Computed values

TaTi3Si3Ge [Pm, No. 6] / DFT (r2SCAN) / mean distance d_avg of the 7 nearest atoms from the Ta site 2.663 Å
HfTaSiGe [Pm] / DFT (PBEsol) / mean distance d_avg of the 7 nearest atoms from the Ta site 2.710 Å
HfW2TaSi4 [Pm] / DFT (r2SCAN) / mean distance d_avg of the 7 nearest atoms from the Ta site 2.669 Å
TaTiSi2 [P21/m, No. 11] / DFT (PBE) / mean distance d_avg of the 7 nearest atoms from the Ta site 2.647 Å
HfWTa2Si4 [Pm, No. 6] / DFT (PBEsol) / mean distance d_avg of the 7 nearest atoms from the Ta site 2.638 Å
HfTa3Si4 [Pm, No. 6] / DFT (PBEsol) / mean distance d_avg of the 7 nearest atoms from the Ta site 2.650 Å
TaZr4Ti3Si8 [Pm, No. 6] / DFT (PBE) / mean distance d_avg of the 7 nearest atoms from the Ta site 2.717 Å